PET-OMat-S (machine-learned potential) run on HfWTi3C5 (R3m), -1.5% (0001) biaxial strain finished: strain energy = 8.392 meV/atom, half-trace of the in-plane stress tensor (compression negative) = -8.447 GPa
GGA-PBE run on argutite (GeO2), sheared by +2.25% between the [100] and [001] axes finished: strain energy = 2.001 meV/atom, shearing stress = 2.924 GPa
GGA-PBEsol run on Na2Cu4S3 (C2/m), -2.4% (010) biaxial strain finished: strain energy = 6.032 meV/atom, half-trace of the in-plane stress tensor (compression negative) = -2.625 GPa
r²SCAN+D3(BJ) run on vacancy-ordered double perovskite Cs2SnCl6, +2.4% [001] uniaxial strain finished: strain energy = 0.635 meV/atom, tension-positive uniaxial stress = 0.359 GPa
CHGNet 0.3.0 (machine-learned potential) run on Cd2TeSe (P-4m2), -4.5% (001) biaxial strain, out-of-plane dimension fixed finished: strain energy = 36.52 meV/atom, half-trace of the in-plane stress tensor (compression negative) = -4.382 GPa
PET-OMat-S (machine-learned potential) run on CoSn2 (I4/mcm), +3% (001) biaxial strain, out-of-plane dimension fixed finished: strain energy = 21.92 meV/atom, half-trace of the in-plane stress tensor (compression negative) = 5.828 GPa
PET-OMAD-S+D3(BJ) (machine-learned potential) run on Cu2WS4 (P-42m), +1.5% biaxial strain in the (001) plane finished: strain energy = 3.751 meV/atom, half-trace of the in-plane stress tensor (compression negative) = 1.980 GPa
PBE+D3(BJ) run on Sn3MgO4 (Amm2), +1.6% (001) biaxial strain, out-of-plane dimension fixed finished: strain energy = 3.986 meV/atom, half-trace of the in-plane stress tensor (compression negative) = 2.498 GPa